Co1 Ge2 Pr3 (Pnma) was studied in DFT-r2SCAN, where its minimum cobalt–germanium bond distance d_min equals 2.50 Å, its minimum praseodymium–cobalt bond distance d_min equals 2.93 Å and its minimum praseodymium–germanium bond distance d_min equals 3.06 Å.